Simulation summary

Q: What does rev-vdW-DF2 give for a freestanding sheet of monoclinic ordered Sn0.5Ge0.5Se0.5Te0.5 [Pm, No. 6] (2L)?
A: The cleavage energy E_cl is 0.50 J m⁻².

Task: estimate the PET-OMat-S+D3(BJ) (machine-learned potential) result for a freestanding sheet of 3R-WS2 [R3m, No. 160] (5L).
Answer: cleavage energy E_cl 0.54 J m⁻²

Q: What does PBE+D3(BJ) give for a freestanding sheet of monoclinic Pt2SnSe6 [C2/m, No. 12] (2L)?
A: The cleavage energy E_cl is 0.55 J m⁻².

Task: estimate the PBE+D3(BJ) result for a freestanding sheet of monoclinic ordered WSe0.5Te1.5 [Pm, No. 6] (3L).
Answer: cleavage energy E_cl 0.65 J m⁻²

Task: estimate the PET-OMAD-S+D3(BJ) (machine-learned potential) result for a sheet of delta-GaSe [P63mc] (3 layers).
Answer: cleavage energy E_cl 0.49 J m⁻²

Task: estimate the PET-OMAD-S+D3(BJ) (machine-learned potential) result for a sheet of AuBr [P42/ncm] (3 layers).
Answer: cleavage energy E_cl 0.50 J m⁻²

Task: estimate the LDA result for a freestanding sheet of hexagonal BN [P-6m2, No. 187] (4L).
Answer: cleavage energy E_cl 0.16 J m⁻²

Task: estimate the LDA result for a freestanding sheet of tetragonal GeS2 [P4_2/nmc, No. 137] (4L).
Answer: cleavage energy E_cl 0.27 J m⁻²

Q: What does PBE+D3(BJ) give for a freestanding sheet of monoclinic Pt3SSe5 [Cm, No. 8] (thickness 1 layer)?
A: The cleavage energy E_cl is 0.64 J m⁻².

Q: What does PBE+D3(BJ) give for a freestanding sheet of monoclinic TaZrHfSe6 [Cm, No. 8] (2L)?
A: The cleavage energy E_cl is 0.53 J m⁻².

Q: What does PET-MAD-S 1.6+D3(BJ) (machine-learned potential) give for a freestanding sheet of monoclinic ordered MoS0.5Se1.5 [Cm, No. 8] (3L)?
A: The cleavage energy E_cl is 0.50 J m⁻².

Task: estimate the PBE+D3(BJ) result for a freestanding sheet of monoclinic ordered HfSe1.5S1.5 [Pm, No. 6] (thickness 1 layer).
Answer: cleavage energy E_cl 0.42 J m⁻²

Q: What does LDA give for a freestanding sheet of hexagonal Sb2Ge3O9 [P6_3/m, No. 176] (thickness 1 layer)?
A: The cleavage energy E_cl is 0.79 J m⁻².

Task: estimate the optB88-vdW result for a freestanding sheet of monoclinic WNbS2Se2 [Cm, No. 8] (thickness 1 layer).
Answer: cleavage energy E_cl 0.46 J m⁻²

Q: What does r2SCAN+D3(BJ) give for a sheet of WSeTe [Pnma] (2 layers)?
A: The cleavage energy E_cl is 0.44 J m⁻².

Q: What does MACE-MPA-0+D3(BJ) (machine-learned potential) give for a sheet of MgSn5O6 [Pmm2] (1 layer)?
A: The cleavage energy E_cl is 0.60 J m⁻².